formula & symmetry & system & method & remark & result \\
\hline
monoclinic (P21/c) HfO2 with Ba on 6.25% of the cation sites and compensating vacancies on 3.12% of the O sites & - & clamped to the polar phase's (001) plane at -2% biaxial strain, in its own lowest orientation, one quasi-random Hf30Ba2O62 cell & r²SCAN+rVV10 & not checked against measurements; the monoclinic phase is strongly distorted & energy difference from the polar Pca2_1 film, E − E$_{film}$(Pca2_1) 20.6 meV per formula unit \\
CoCp(CO)2 adsorbed on bare GaN(10-10) & - & coverage 1.01 per nm², intact & ωB97M-V//r²SCAN+rVV10 & not checked against measurements & adsorption energy E$_{ads}$ (negative = exothermic) -2.69 eV \\
Cu(CH$_{3}$NC(CH$_{3}$)NCH$_{2}$)(ads) → Cu(ads) + CH$_{3}$NC(CH$_{3}$)NCH$_{2}$(ads) on η2-CuAl(001) (mixed Al/Cu termination, cell axes ordered b < c < a) & - & - & optB88-vdW//rev-vdW-DF2 & this method puts whole depositions too far uphill & reaction energy with each species adsorbed separately -0.23 eV \\
MoSi$_{2}$ & I4/mmm, tetragonal & cleavage fracture on a (001) plane decorated with Sn_Si substitutional defects, C11b-type structure, Sn coverage 2.44 nm⁻² (1 per 4 in-plane primitive cells), neutral supercell, cut across a 1.33 Å interplanar gap, both faces Si-terminated, Sn on the post-cleavage relaxed surface & r2SCAN meta-GGA & - & Sn Bader charge 0.24 e; d$_{min}$(Sn-Mo) 3.034 Å; Sn height above the topmost host atom 0.71 Å \\
Al vacancy near the interface of pseudomorphic Al$_{0.5}$Ga$_{0.5}$N on GaN(0001) & - & 6.0 Å into the Al$_{0.5}$Ga$_{0.5}$N from interface 2, the N-face (000$\bar{1}$) of GaN against Al$_{0.5}$Ga$_{0.5}$N, site bonded to 4 N & HISS & one site in one model; the defect moves or rebonds away from this site; not converged with the cell's size; the same calculation in HSE06 missed its lab check & thermodynamic charge transition level ε(+4/+3) referenced to the GaN valence band maximum 0.27 eV; thermodynamic charge transition level ε(+3/0) referenced to the GaN valence band maximum 0.92 eV \\
4H-SiC & - & Ti-Si pair ($\mathrm{Ti_{Si}}$–$\mathrm{Si_{C}}$), 4H polytype, charge -1, spin 1/2, on the quasi-cubic site of C and the quasi-cubic site of Si, about Cs symmetry, nucleus: Ti with 4 C at 1.98 to 2.36 Å and 3 Si at 2.35 to 2.64 Å, part of the defect and with the most spin & HSE06 hybrid DFT & transition-metal guests' couplings missed their lab check; much of the isotropic part may be the PAW potential's error; the orbital term is left out, and may be large & smallest-magnitude principal value of the ⁴⁷Ti hyperfine tensor 12.1 MHz; ⁴⁷Ti principal hyperfine coupling constant (intermediate in magnitude) 12.4 MHz; principal titanium-47 hyperfine parameter of greatest magnitude 41.6 MHz; core spin-polarisation contribution to the ⁴⁷Ti Fermi contact term 35.5 MHz \\
tetragonal BaTiO3 & P4mm & Rh on Ba's site & DD-RSH-CAM & the perfect host is probably unstable at 0 K; a further charge may be stable & highest stable defect charge state 3 e; lower end of the stable charge-state range -1 e \\
clean InP(110) surface & - & reaction In(CH3)3(g) → In(CH3)2* + CH3* (dissociative adsorption; In(CH3)2 goes to the P atom and CH3 to the In atom) at two bonded surface atoms (bare In and bare P), lateral cell size 1.47 nm² & HSE06-D3(BJ)//r²SCAN+rVV10 & r2SCAN+rVV10 missed its lab check on barriers; a barrierless path may exist; a lower path may exist; other bonds change too & E$_{TS}$ − E$_{IS}$ (activation barrier from the start of the path) 0.53 eV; barrier height measured from the separated reactants -1.04 eV; ΔE‡_rev 0.65 eV \\
AuAl$_{2}$ & Fm$\bar{3}$m, cubic & He at an interstitial site, lowest-energy site, He coordinated by 8 Al and 6 Au, relative to He gas & r2SCAN meta-GGA & not checked against measurements & energy of solution ΔE$_{sol}$ (ZPE not included) 1.08 eV; solution energy E$_{sol}$ including zero-point energy 1.18 eV \\
rutile SnO$_{2}$ & P4$_{2}$/mnm, tetragonal & Zn-Zn pair ($\mathrm{Zn_{Sn}}$–$\mathrm{Zn_{Sn}}$), charge -3, spin 1/2, about Cs symmetry, nucleus: Sn with 6 O at 2.01 to 2.10 Å, 3.69 Å from the atom with the most spin & r²SCAN on HSE06 geometries & - & local spin population from Voronoi analysis 0.000 electrons \\
additional B atom in a-W$_{2}$N & - & not ZPE-corrected, mean across cells & RPBE on rescaled r²SCAN geometries & not checked against measurements; the glass itself settled at a site, which makes this unsure; a most stable site has a host atom moved to another place, and a lower one may have been missed; a cell of the glass isn't fully settled; the settled glass's own saddles weren't calculated, which makes the barrier unsure; for H in metallic glasses such barriers are mostly above the measured ones; a learned potential made the glass & activation barrier for diffusion 2.90 eV \\
gaseous NbPhF4 & - & name: tetrafluoro(phenyl)niobium & B2GP-PLYP-D3(BJ)//ωB97X-D3(BJ) & not checked against measurements & vertical ionization energy 9.76 eV; adiabatic IE 9.34 eV; vertical electron affinity 1.21 eV; adiabatic EA 1.81 eV; VDE (anion) 2.27 eV \\
cubic GaP & - & P-site vacancy, charge +3, atom: Ga with 3 P at 2.29 Å, 2.9 Å from the defect & HSE06 ΔSCF on r²SCAN geometries & such values missed their lab check, which had only other elements; one k-point can split like atoms by about 0.3 eV & Ga 2p XPS chemical shift relative to the defect-free host 1.50 eV \\
Al3Sc & Pm-3m & L12 structure, under a constant hydrostatic tension of 2 GPa, in shear on (111) along [11-2], other stresses relaxed, stress and strain counted from the hydrostatic state & RPBE & not checked against measurements & ideal shear strength τ$_{max}$ (first peak of true stress vs. strain) 5.41 GPa; critical engineering shear strain at the stress peak 21 % \\
hydroxylated α-Al$_{2}$O$_{3}$(0001) with 15.3 bridging OH/nm² & - & reaction O-H* + O-Hf(OH)3* → (O)2Hf(OH)2* + H2O (condensation; following O-H* + HfCl4 → O-HfCl3* + HCl and then O-HfCl3* + H2O → O-HfCl2(OH)* + HCl and then O-HfCl2(OH)* + H2O → O-HfCl(OH)2* + HCl and then O-HfCl(OH)2* + H2O → O-Hf(OH)3* + HCl; the grafted Hf is bonded to one O and two OH of the surface), lateral cell area of 1.37 nm² & ωB97M-V//r²SCAN+rVV10 & not checked against measurements; the path ends above the lowest product, and the step's own rise may be far lower & max(E$_{j}$ − E$_{i}$) over all states i and later states j of the reaction path, including the desorbed state 1.72 eV \\
amorphous In-Zn mixed oxide with a molar In-to-Zn ratio of 1:2 & - & In atom (bonded to 5 O; 2.75 Å from the defect) at an O vacancy (charge +2; the missing O was bonded to 1 In and 3 Zn; nearest metals Zn at 2.5 Å, In at 2.8 Å, Zn at 2.9 Å, Zn at 3.0 Å and Zn at 3.1 Å) & LAK on r²SCAN geometries & such values missed their lab check, which had only other elements; a learned potential made the glass; the sign means little, as η is near 1 & indium-115 quadrupolar coupling C_Q 188 MHz \\